When the point defect Pb_Sn in Fe₂CoSn in F4̄3m, No. 216 (1 in 8) is calculated with r2SCAN+rVV10, the electronic density of states near the Fermi level (within about 0.4 eV) is 0.700 states/eV per atom, the spin polarization near the Fermi level is -50.87 %, the total spin magnetic moment of the cell is 51.27 μ_B and the highest spin moment of any atom is 2.958 μ_B.
When the point defect W_V in Cu3Au-type VIr₃ (1 in 8) is calculated with HSE06, the electronic density of states near the Fermi level (within about 0.4 eV) is 0.358 states/eV per atom.
When Ir₂ZnAl in P4/mmm, No. 123 is calculated with HSE06, the electronic density of states near the Fermi level (within about 0.4 eV) is 0.182 states/eV per atom.
When the point defect Hf_La (8-fold site) in La₄CuO₇ in C2/m, No. 12 (1 in 12) is calculated with vdW-DF-C09, the electronic density of states near the Fermi level (within about 0.4 eV) is 0.096 states/eV per atom.
When the point defect Au_Pd in CaMgPd₂Si₂ in P3̄m1, No. 164 (1 in 18) is calculated with HLE17, the electronic density of states near the Fermi level (within about 0.4 eV) is 0.424 states/eV per atom.
We ran vdW-DF-cx on the point defect Vac_Al⁰ in ScAgCuAl in F4̄3m, No. 216 (32-atom cell) and found that its electronic density of states near the Fermi level (within about 0.4 eV) is 0.433 states/eV per atom.
We ran BEEF-vdW on Sc₁₇GaB₃₆ in R3̄m, No. 166 and found that its electronic density of states near the Fermi level (within about 0.4 eV) is 0.284 states/eV per atom.
We ran GGA-PBEsol on HfAuIn in P6̄m2, No. 187 (remark: doubtful) and found that its electronic density of states near the Fermi level (within about 0.4 eV) is 0.470 states/eV per atom.
We ran GGA-PBEsol on a neutral In-on-Ni antisite in NiAu2In in P4/mmm (32-atom cell) and found that its electronic density of states near the Fermi level (within about 0.4 eV) is 0.481 states/eV per atom.
When B13C2 in R-3m is calculated with optB86b-vdW, the electronic density of states near the Fermi level (within about 0.4 eV) is 0.225 states/eV per atom.
We ran GGA-PBEsol on Ga₄NP₂Sb in Pmm2, No. 25 and found that its electronic density of states near the Fermi level (within about 0.4 eV) is 0.179 states/eV per atom.
When eta-carbide-type Ti₃Cu₃O is calculated with LDA, the electronic density of states near the Fermi level (within about 0.4 eV) is 0.919 states/eV per atom.
When the point defect Zr_Nb in NbCo₅ in F4̄3m, No. 216 (1 in 4) is calculated with r²SCAN, the electronic density of states near the Fermi level (within about 0.4 eV) is 1.106 states/eV per atom, the spin polarization near the Fermi level is -59.88 %, the total spin magnetic moment of the cell is 30.19 μ_B and the highest spin moment of any atom is 1.812 μ_B.
We ran HSE06+D3(BJ) on Nb₉BiS₁₇ in R3m, No. 160 and found that its electronic density of states near the Fermi level (within about 0.4 eV) is 0.356 states/eV per atom.
We ran GGA-PBEsol on the point defect Vac_Mg⁰ (site 3 of 3) in Mg₇Zn in P3m1, No. 156 (72-atom cell) and found that its electronic density of states near the Fermi level (within about 0.4 eV) is 0.369 states/eV per atom.
We ran vdW-DF3-opt2 on the point defect Mg_In in Au₃InBi₂ in C2/m, No. 12 (1 in 6) (remark: doubtful) and found that its electronic density of states near the Fermi level (within about 0.4 eV) is 0.338 states/eV per atom.
When the point defect Pt_V⁰ in Hf₂V₃Pt in R3̄m, No. 166 (24-atom cell) is calculated with r2SCAN+rVV10+SOC, the electronic density of states near the Fermi level (within about 0.4 eV) is 0.838 states/eV per atom.
We ran LDA on the point defect Vac_Pd⁰ in PdZn₅ in P6̄2m, No. 189 (36-atom cell) and found that its electronic density of states near the Fermi level (within about 0.4 eV) is 0.259 states/eV per atom.
When Ce substituting for Zr in rock-salt ZrN in Fm-3m (1 in 16) is calculated with HSE06, the electronic density of states near the Fermi level (within about 0.4 eV) is 0.296 states/eV per atom.
We ran HSE06 on Sr₃Cu₄As₄ in P3̄m1, No. 164 and found that its electronic density of states near the Fermi level (within about 0.4 eV) is 0.312 states/eV per atom.
When P substituting for N (site 2 of 3) in Ti3VCN3 in R3m (1 in 12) is calculated with HSE03, the electronic density of states near the Fermi level (within about 0.4 eV) is 0.318 states/eV per atom.
When the point defect Si_C in Ta₂GaC MAX phase (1 in 8) is calculated with GGA-PBEsol, the electronic density of states near the Fermi level (within about 0.4 eV) is 0.393 states/eV per atom.
We ran MS2 on the point defect P_C in Nb₄AuSiC₂ in P6̄m2, No. 187 (1 in 8) and found that its electronic density of states near the Fermi level (within about 0.4 eV) is 0.489 states/eV per atom.
We ran r2SCAN+SOC on Pt3Ge2 in Cmcm and found that its electronic density of states near the Fermi level (within about 0.4 eV) is 0.387 states/eV per atom.